{"compound": "cubic BAs", "space_group": "F-43m", "system": "Fe substituting for B at the (111) coherent twin boundary, rotation twin, q = 0", "method": "r2SCAN", "remark": "not checked against measurements", "segregation energy at the site closest to the fault plane (negative = bound) [eV]": 0.058, "E_seg at the most stable site near the fault, negative for binding [eV]": -0.016, "change in fault energy per 1% of sites, estimated for a dilute random solid solution [mJ/m²]": 3.5}
{"compound": "Pt(cyclo[CCHCHCHCH])(ads) on platinum (111)", "method": "optB88-vdW//rev-vdW-DF2", "remark": "the same calculation in rev-vdW-DF2 missed its lab check; an adsorbate's ring lies on the surface, and has nearly left its metal", "formation energy relative to Pt(s), CH4(g) and H2(g) [eV]": 5.76}